Computed values

r2SCAN predicts that Sr2AuZn7 (No. 115) has a nearest neighbours (Zn–Zn) of 2.56 Å, a nearest neighbours (Au–Zn) of 2.60 Å and a nearest neighbours (Sr–Zn) of 3.35 Å. r2SCAN predicts that CuSc5Se8 (No. 216) has a mean Bader charge (Cu) of 0.50 e, a mean Bader charge (Sc) of 1.81 e and a mean Bader charge (Se) of -1.19 e. r2SCAN predicts that RbOsTeO6 (P312) has an electrons per atom (filled shells, Rb 4p) of 6.0, a band centre from the valence band top (filled shells, Rb 4p) of -9.19 eV, an electrons per atom (filled shells, Os 5d) of 5.2, a band centre from the valence band top (filled shells, Os 5d) of -4.28 eV, an electrons per atom (filled shells, Te 5s) of 0.8 and a band centre from the valence band top (filled shells, Te 5s) of -10.34 eV. r2SCAN predicts that AgZnMn4Se8 (F-43m) has a shear modulus of 18.2 GPa, a Young's modulus of 50.1 GPa, a Poisson ratio of 0.37, a density of 5.55 g/cm³, a hydrostatic bulk modulus of 66.7 GPa and a universal anisotropy index of 1.6. r2SCAN predicts that La6Al7 (No. 166) has a mean Bader basin volume (La) of 26.9 Å³ and a mean Bader basin volume (Al) of 23.8 Å³. r2SCAN gives Ni7Sn2SiP2 (No. 139) an interband ε2 (0.5 eV) of 48, an interband ε2 (0.75 eV) of 64, an interband ε2 (1 eV) of 48, an interband ε2 (1.25 eV) of 48, an interband ε2 (1.5 eV) of 36 and an interband ε2 (2 eV) of 22. r2SCAN gives YRu2GeP (No. 107) a mean Bader charge (Y) of 1.77 e, a mean Bader charge (Ru) of -0.52 e, a mean Bader charge (Ge) of -0.14 e and a mean Bader charge (P) of -0.60 e. r2SCAN+rVV10 predicts that Rb2Np2PuSe6 (No. 12) has a nearest neighbours (Pu–Se) of 2.88 Å, a nearest neighbours (Np–Se) of 2.90 Å and a nearest neighbours (Rb–Se) of 3.45 Å.